First-principles data

Ga₁₂TiY₃ in P4/mmm, No. 123 was studied in MS0, where its D(E) averaged from about 0.4 eV below to about 0.4 eV above EF equals 0.401 states/eV per atom.
ordered W₀.₈₇₅Mo₀.₁₂₅ in R3̄m, No. 166 was studied in HSE, where its D(E) averaged from about 0.4 eV below to about 0.4 eV above EF equals 0.367 states/eV per atom.
A sheet of MnNb₂S₆ was studied in GGA-PBEsol, where its D(E) averaged from about 0.4 eV below to about 0.4 eV above EF equals 0.313 states/eV per atom, its spin polarization near EF equals -25.20 % and its maximum atom-resolved spin moment equals 2.717 μB.
Nickel substituting for ruthenium (site 1 of 3) in FeRu₅Sc₆ in C2/m, No. 12 (1 of 10 replaced) was studied in HSE, where its D(E) averaged from about 0.4 eV below to about 0.4 eV above EF equals 0.412 states/eV per atom, its spin polarization near EF equals -8.99 %, its total spin moment ms of the cell equals 4.84 μB and its maximum atom-resolved spin moment equals 3.135 μB.
Fe₃Ga₂Ge₃Si in Cmcm, No. 63 was studied in optPBE-vdW, where its D(E) averaged from about 0.4 eV below to about 0.4 eV above EF equals 0.463 states/eV per atom.
Within r²SCAN, antimony substituting for germanium (site 5 of 8) in ordered Sn₀.₁₈₇₅Si₀.₃₁₂₅Ge₀.₅ in R3m, No. 160 (1 of 24 replaced) is found to have a D(E) averaged from about 0.4 eV below to about 0.4 eV above EF of 0.140 states/eV per atom.
Al₄Ca₂GePd₃ in P4̄m2, No. 115 was studied in HISS, where its D(E) averaged from about 0.4 eV below to about 0.4 eV above EF equals 0.367 states/eV per atom.
AgAuLaY₃ in I4/mmm, No. 139 was studied in SOGGA, where its D(E) averaged from about 0.4 eV below to about 0.4 eV above EF equals 1.043 states/eV per atom and its formation energy referenced to the P4/mmm phases of LaY₃Ag₂ and LaY₃Au₂ equals -2.487 meV atom⁻¹.
Within HSE, silicon substituting for bismuth in AuBiPd₂ in Fm3̄m, No. 225 (1 of 8 replaced) is found to have a D(E) averaged from about 0.4 eV below to about 0.4 eV above EF of 0.271 states/eV per atom.
Within SG4, boron substituting for silicon (next to 3 Ge and 1 Si) in Ge₅Si₄Sn₃ in Pm, No. 6 (dopant: B, 6.25%) is found to have a D(E) averaged from about 0.4 eV below to about 0.4 eV above EF of 0.110 states/eV per atom.
W substituting for Ti in TiNb2Pt in P42/mmc (1 in 8) was studied in GAM, where its D(E) averaged from about 0.4 eV below to about 0.4 eV above EF equals 0.992 states/eV per atom.
Within SOGGA, PtSi₂Zr in Cmcm, No. 63 is found to have a D(E) averaged from about 0.4 eV below to about 0.4 eV above EF of 0.255 states/eV per atom.